{"formula": "SrSnP", "sg": "P4/nmm", "case": "antimony atom occupying a tin lattice site (Sb(Sn)), x_Sb = 25%", "xc": "r2SCAN meta-GGA", "remark": "doubtful", "density of states within about 0.4 eV of the Fermi level [states/eV per atom]": 0.254}
{"formula": "PdNi", "case": "(110)-oriented slab, ~9 Å thick ({100} of the parent cubic lattice), outermost Pd replaced by Ru", "xc": "DFT (PBEsol)", "mean distance to the nearest neighbour [Å]": 2.529, "height between the outermost atoms [Å]": 7.507, "distance from a replaced site to the nearest atom of the rest of the film [Å]": 2.523}
{"formula": "Cd2SSe", "sg": "P3m1", "case": "(11-20) surface, 10.5 Å film", "xc": "DFT (PBEsol)", "mean distance to the nearest neighbour [Å]": 2.519, "distance between the film's outermost nuclei [Å]": 8.989, "shortest distance between two atoms [Å]": 2.441}
{"formula": "2H-vanadium(IV) sulfide", "case": "2D sheet, 2L", "xc": "rev-vdW-DF2", "work function [eV]": 6.2}